r2SCAN+rVV10 gives Rb2TcBr4Cl2 (space group I4/mmm) a hole eff. mass (ab plane) of 1.0 m₀ and an effective hole mass along the crystallographic c axis of 6.2 m₀.
r2SCAN+rVV10 gives Tl3Pu3TiS8 (space group R-3m) a hole eff. mass (ab plane) of 1.5 m₀.
r2SCAN predicts that InS (space group R3m) has a hole eff. mass (ab plane) of 2.9 m₀ and an effective hole mass along the crystallographic c axis of 0.17 m₀.
r2SCAN predicts that PbTe5O11 (space group C2/c) has a hole mass along the b-axis of 2.3 m₀, a hole band mass in a direction inclined at 3° to [001] of 4.0 m₀ and a hole effective mass at 3° from the a* axis of 5.5 m₀.
r2SCAN predicts that Na2CeCu2Se4 (space group C2/m) has a hole mass along the b-axis of 0.39 m₀, a hole band mass in a direction inclined at 8° to [001] of 9.3 m₀ and a hole effective mass at 8° from the a* axis of 39 m₀.
r2SCAN+rVV10 predicts that Fr2CrSe2 (space group Ibam) has an effective hole mass along the crystallographic c axis of 3.8 m₀ and a hole effective mass along the a axis of 9.7 m₀.
r2SCAN predicts that SmBi2O4Br (space group P4/mmm) has a hole eff. mass (ab plane) of 1.1 m₀ and an effective hole mass along the crystallographic c axis of 1.0 m₀.
r2SCAN predicts that Cs(NH3)NH2 (space group Pnma) has a hole mass along the b-axis of 3.2 m₀, an effective hole mass along the crystallographic c axis of 13 m₀ and a hole effective mass along the a axis of 30 m₀.
r2SCAN+rVV10 gives BiCu2AlSe4 (space group I-42m) a hole eff. mass (ab plane) of 0.51 m₀ and an effective hole mass along the crystallographic c axis of 3.7 m₀.
r2SCAN+U gives CrMoO4F (space group P4/nmm) a hole eff. mass (ab plane) of 2.6 m₀ and an effective hole mass along the crystallographic c axis of 7.6 m₀.
r2SCAN+rVV10 gives CaNpCl6 (space group R-3) a hole eff. mass (ab plane) of 21 m₀ and an effective hole mass along the crystallographic c axis of 8.7 m₀.
r2SCAN+rVV10 predicts that BiSeBr (space group P63mc) has a hole eff. mass (ab plane) of 1.2 m₀ and an effective hole mass along the crystallographic c axis of 0.93 m₀.